* activated complex in the gas-phase protolytic reaction between RuO(OH)2F2 and H2O that yields RuO(OH)3F and HF, via the spin-singlet route: ωB97X-D3(BJ) incipient H–F bond distance 1.22 Å, BO_Mayer(H–F) of the forming bond 0.41
* hexagonal lanthanum oxide, Ga_La: DFT-HSE06 (remark: r2SCAN misplaces the host's 4f levels; the carriers may be the host's own; a charge may not be stable; the host's gap may be too narrow) (3+/2+) triple donor level above the valence band 0.48 eV, (3+/2+) triple donor level below the conduction band 4.75 eV, (2+/0) transition level above the valence band 1.09 eV, (2+/0) transition level below the conduction band 4.14 eV
* 4H-SiC [P63mc], Cl on C's site, 4H polytype, hexagonal (h) C site, charge -1, no free-carrier scattering, 1e20 defects/cm³: r²SCAN + T-matrix and Boltzmann transport (remark: this method missed its lab check on dopants that give free carriers; the defect's scattering is probably a little low) phonon thermal conductivity normal to the c-axis at room temperature 226 W/(m·K), lattice contribution to the thermal conductivity in the c direction at room temperature 194 W/(m·K)
* bare (001) surface of C54-TiSi2, surface Ti atom (bonded to 8 Si, and to I of the adsorbate; level with the adsorbate-free surface's top heavy atom; one of 4 alike) beside reacted SiI4 (split into Si (on Si and Ti) and 4 × I (on Ti)), adsorbate coverage of 0.64 per nm²: RPBE ΔSCF on r²SCAN+rVV10 geometries (remark: its lab check passed, but had no case like this; the thin slab distorts; the surface is metastable, as it has a lower form; its calibration, in a metal, may not carry over; other products may be lower) binding energy of the Ti 2p3/2 photoemission line (zero at the Fermi level, calibrated using one measured line) 454.02 eV
* SiO2 (amorphous, surface OH: 4.1 nm⁻²), band of the Si-O stretch of OH bonded to Si (mixed with the motion of the slab's own bonds; the lower in wavenumber of 2 such; 3 modes per cell), 1.5 nm² supercell: r²SCAN+rVV10 (remark: one small patch, and a learned potential made the glass) average length of the stretching bonds 1.626 Å, Cartesian force constant of the bonded pair projected onto the bond axis 27.1 eV/Å², proportion of the band due to the named motion 60 %
* amorphous Ga-Zn oxide (Ga:Zn = 1:1), Zn atom (with a share of the trapped electrons; neighbours O at 1.96, 2.10 and 2.13 Å; nearest metal Ga at 2.59 Å; 1.66 Å from the defect) at an O vacancy (charge 0; the missing O was bonded to 2 Ga and 1 Zn; nearest metals Ga at 1.6 Å, Zn at 1.7 Å, Ga at 2.8 Å, Zn at 3.0 Å and Ga at 3.2 Å): DFT-r2SCAN (remark: not checked against measurements; a learned potential made the glass; with the core hole its sign may differ) Zn 1s binding energy shift in the initial-state approximation, relative to the Zn mean in the pristine film 0.63 eV, initial-state zinc 1s core-electron binding energy minus that of the same atom without the defect 0.45 eV
* a single Pt adatom on Mo(110) under 3% of biaxial compression: transition-state theory on RPBE with r²SCAN+rVV10's prefactor (remark: not checked against measurements) k_hop per path along the easiest direction (T = 25 °C) 2300 s⁻¹, k_hop per path along the easiest direction (T = 100 °C) 130000 s⁻¹, k_hop per path along the easiest direction (T = 250 °C) 1.3e+07 s⁻¹, k_hop per path along the easiest direction (T = 400 °C) 1.6e+08 s⁻¹
* wurtzite ZnO [P63mc], Rh on Zn's site, charge 0, spin 3/2, about C3v symmetry: DFT-HSE06 summed spin population Σρ(O) 0.60 electrons, summed spin population Σρ(Rh) 2.35 electrons, summed spin population Σρ(Zn) 0.05 electrons
* atomic Al adsorbed on Al-terminated NiAl(100): rev-vdW-DF2 (remark: this method missed its lab check) ΔE_form vs. Al(s) -0.53 eV
* product complex of the gas-phase ligand exchange SiH3N(CH3)2 + Ga(CH3)3 → SiH2(CH3)(N(CH3)2) + GaH(CH3)2, multiplicity = 1: PW6B95-D3(BJ)//ωB97X-D3(BJ) (remark: not checked against measurements) H − H(separated reactants) at 298 K -87.4 kJ mol⁻¹
* phosphosilicate glass with one P to eight Si (modelled as Si32P4O74), reaction Si-O + H2S → Si-SH + H-O of one molecule with one Si-O bond, at one 1.62 Å bond picked as typical, with the attacked Si bonded to 4 O, and the leaving O to 2 Si at an angle of 141° to the bond: r²SCAN+rVV10 (remark: barely checked against measurements; the glass is a bond-switching model; other bonds change too; probably about 0.2 eV too low, to judge by coupled cluster on molecules) transition-state energy relative to the gas-phase molecule and pristine glass 2.36 eV, barrier height from the molecule's lowest-energy configuration adjacent to the bond 1.94 eV
* lone rhenium atom on a free-standing one-layer 1T-HfSe2 membrane with two Se vacancies, one in each face and as near each other as possible: RPBE on r²SCAN+rVV10 geometries (remark: not checked against measurements; the empty opening is metastable; leaving the opening costs more) penetration barrier through the sheet from the landing site 1.03 eV
* clean amorphous Al2O3 surface, N atom (bonded to H and 2 C, and to Al of the surface) of intact adsorbed HNMe2, adsorbate coverage of 0.90 per nm²: r²SCAN ΔSCF on r²SCAN+rVV10 geometries (remark: not checked against measurements; one small patch, and a learned potential made the glass) core-level N 1s binding-energy shift relative to N bonded to H and 2 C in gaseous HNMe2 1.97 eV, initial-state part of the N 1s shift (relative to N bonded to H and 2 C in gaseous HNMe2) 3.03 eV, final-state (screening) part of the N 1s shift (relative to N bonded to H and 2 C in gaseous HNMe2) -1.06 eV
* CoCl2 adsorbed on the Cl-precovered (6.6 nm⁻²), Al/Co-terminated CoAl(110) surface, 0.91 nm² surface supercell: RPBE//rev-vdW-DF2 (remark: the same calculation in rev-vdW-DF2 missed its lab check on clean surfaces) adsorption energy, with more negative values meaning stronger binding -0.63 eV
* NH2/OH/NH-terminated a-Si2N2O (1.7, 3.4 and 3.4 groups/nm², respectively), etch step (*NH)2(*O)Si(OH) + HF(g) + HF(g) → (*NH)(*O)SiF(OH) + *NH2 + HF(g) (HF breaking the Si-N back bond, with a second HF as the proton's relay), 1.18 nm² slab cell, reaction at the Si with starting bonds of 1.62 and 1.66 Å to O and 1.70 and 1.73 Å to N, of which the 1.73 Å one is cleaved: RPBE//r²SCAN+rVV10 (remark: r2SCAN+rVV10 missed its lab check on barriers; a higher saddle may lie on the way; its edge-sharing tetrahedra may be unusually reactive; one patch of a glass that a learned potential made; one site of one small amorphous model; the surface is metastable, as it has a lower form) reaction barrier measured from the adsorbed initial state 0.82 eV, barrier height relative to the separated reactants -0.16 eV, reverse barrier from the adsorbed products 0.69 eV
* *CH3C(CH)N decomposition to *CH3CN + *CH over the Ni/Si-terminated (010) facet of NiSi (lattice constants b < a < c): harmonic transition-state theory on r²SCAN+rVV10//rev-vdW-DF2 (remark: the same calculation in rev-vdW-DF2 missed its lab check on barriers; the barrier may be too low, as DFT didn't follow the whole path) log10 of the forward rate constant in s⁻¹ at 200 °C -0.5, log10 of the forward rate constant in s⁻¹ at 300 °C 1.9, log10 of the forward rate constant in s⁻¹ at 400 °C 3.6, log10 of the backward rate constant in site⁻¹ s⁻¹ at 300 °C and unit coverages 0.2